First-principles data

formula & case & functional & remark & result \\
\hline
clean W(110) & reaction [S]* + SiH3(NiPr2) → NiPr2* + [S]SiH3 (SiH3(NiPr2) = (diisopropylamino)silane) at a full inhibitor layer of butanethiol (bound by BuSH → C4H9* + S* + ½ H2; 2.7 per nm²), 10 Pa gas pressure, 1.48 nm² cell & transition-state theory on r2SCAN+rVV10 & not checked against measurements; from a constrained structure, not a true saddle; the final products' energy is unknown; with estimated vibrations & log10 of the site-normalized net reaction rate in s⁻¹ at 150 °C, with competing channels neglected -42.6; log10 of the site-normalized net reaction rate in s⁻¹ at 250 °C, with competing channels neglected -32.8; log10 of the site-normalized net reaction rate in s⁻¹ at 350 °C, with competing channels neglected -27.7 \\
amorphous HfO2/amorphous In3GaZn2O8 heterostructure & O atom (bonded to 1 Sn at 2.06 Å, 1 Zn at 2.22 Å and 2 In at 2.25 to 2.40 Å; bonded to the added Sn; 4.5 Å into the amorphous In3GaZn2O8 from the interface) at Sn on In's site with added H (charge +2; 4.4 Å into the amorphous In3GaZn2O8 from the interface) in a stack & PBEsol ΔSCF on HSE06 geometries & atoms' shifts narrowly missed their lab check; one small model of the interface & oxygen 1s binding energy minus its average over the interior of the amorphous In3GaZn2O8 lacking the defect 0.48 eV; initial-state term of the O 1s XPS chemical shift, measured from the mean peak position within the amorphous In3GaZn2O8 layer of the model without the defect 0.77 eV; screening contribution to the O 1s binding-energy shift with respect to the average inside the a-In3GaZn2O8 without the defect -0.29 eV \\
TiI4 on Si-terminated C54-TiSi2(111) & - & rev-vdW-DF2 & this method missed its lab check on binding energies; some starts fell apart, so it may be short-lived & adsorption Gibbs free energy ΔG_ads(T, p) at T = 200 °C and p = 10 Pa, harmonic approximation -0.13 eV; adsorption Gibbs free energy ΔG_ads(T, p) at T = 300 °C and p = 10 Pa, harmonic approximation 0.14 eV; adsorption Gibbs free energy ΔG_ads(T, p) at T = 400 °C and p = 10 Pa, harmonic approximation 0.41 eV \\
dissociative electron capture by gaseous HfF4(OH2) to form atomic fluorine and HfF3(OH2)⁻ (a loose cluster of fragments) & - & B2GP-PLYP-D3(BJ)//ωB97X-D3(BJ) & not checked against measurements & 0 K thermochemical threshold energy 6.13 eV \\
the aqueous cleavage of the Si-O bond of SiF2-O in the ring SiF2O(SiH2O)3 (a cluster model of SiO2) by HF2⁻ & 3 further explicit waters, etchant at 1 mol/L, associative path & PBE0-D3(BJ)/SMD//B3LYP-D4 & this method missed its lab check & Gibbs free energy of association of the separated reactants into the reactant complex at 25 °C 25.7 kJ/mol; Gibbs free energy of the first transition state (Si-F bond formation) relative to the separated reactants at 25 °C 33.5 kJ/mol; free energy of intermediate 1 (adduct) at 25 °C with respect to the separated reactants 0.9 kJ/mol; Gibbs free energy change from the free reactants to the second transition state (formation of the Si–F bond and 2 hydrogen transfers) at 25 °C 30.5 kJ/mol; ΔG of the second intermediate vs. separated reactants (adduct, 25 °C) 7.8 kJ/mol; ΔG(INT3, adduct) vs. separated reactants at 25 °C 3.8 kJ/mol \\
acid dissociation H3P2O7⁻ ⇌ H2P2O7²⁻ + H⁺ in aqueous solution & ligand, in any protonation state: pyrophosphate & ωB97M-V/SMD//B3LYP-D4 with 12 explicit outer waters plus a DLPNO-CCSD(T) correction found without them & the method's mean absolute error on like measurements is 1.0 log units; a species often fell apart among outer waters & pKa value at 25 °C 2.7 \\
the gas-phase ligand exchange SiHCl3 + BH3 → SiH2Cl2 + BH2Cl & - & transition-state theory with Eckart tunneling on PBE0-D3(BJ)//ωB97X-D3(BJ) & not checked against measurements & log10 of the high-pressure-limit rate constant (cm³ molecule⁻¹ s⁻¹) at 100 °C -18.0; log10 of the high-pressure-limit rate constant (cm³ molecule⁻¹ s⁻¹) at 200 °C -17.0; log10 of the high-pressure-limit rate constant (cm³ molecule⁻¹ s⁻¹) at 300 °C -16.3; log10 of the high-pressure-limit rate constant (cm³ molecule⁻¹ s⁻¹) at 400 °C -15.8 \\
isolated neutral Sc–Ba diatomic system & lowest electronic state obtained, classical binary collision, repulsive part of the potential only, energy in the centre-of-mass frame & scalar-relativistic r2SCAN & not checked against measurements & momentum-transfer cross section at 100 eV 4.88 Å²; momentum-transfer cross section at 300 eV 2.93 Å²; momentum-transfer cross section at 1000 eV 1.48 Å²; momentum-transfer cross section at 3000 eV 0.754 Å² \\
clean Si0.75Ge0.25(001)-2×1 & reaction SiH2Cl2(g) → SiHCl2* + H* (dissociative adsorption) at the two atoms of one dimer (bare Si and bare Si), 2.41 nm² cell & r2SCAN+rVV10 & not checked against measurements; one random arrangement of the alloy & adsorption energy before reaction (negative if bound) -0.44 eV; reaction energy ΔE, separated reactants → product -2.35 eV \\
clean Mo(110) & reaction Mo(CO)6 → Mo(CO)6* (between the inhibitors) at a full inhibitor layer of trimethylamine (bound by NMe3 → C3H8N* + ½ H2; 3.3 per nm²), A = 1.54 nm² per cell & rev-vdW-DF2//r2SCAN+rVV10 & not checked against measurements; the top may be a constrained point on the way into the layer & ETS − E(separated reactants) -0.05 eV \\
an N dangling bond (backed by two Ga and one Al) near the interface of SiO2 on the polar faces of Al0.25Ga0.75N & 0.8 Å into the Al0.25Ga0.75N from interface 2, the N face, (000-1), of Al0.25Ga0.75N against SiO2, total charge 0, reaction: N• + H2 → N-H + H & HISS + transition-state theory with a kT/h prefactor & one path at one site in one model; not checked against measurements & decadic logarithm of the ZPVE-corrected rate constant of the reverse reaction in s⁻¹ at 125 °C 3.5; decadic logarithm of the ZPVE-corrected rate constant of the reverse reaction in s⁻¹ at 400 °C 7.6 \\
Eu-substituted m-phase Hf0.5Zr0.5O2 (P21/c) with a Eu cation fraction of 6.25% and a compensating O-vacancy fraction of 1.56% & fully relaxed, single Hf15Zr15Eu2O63 SQS & HSE06 & not checked against measurements & pseudocubic lattice parameter, shortest axis 5.169 angstrom; middle pseudocubic lattice parameter 5.209 angstrom; maximum pseudocubic lattice parameter 5.336 angstrom \\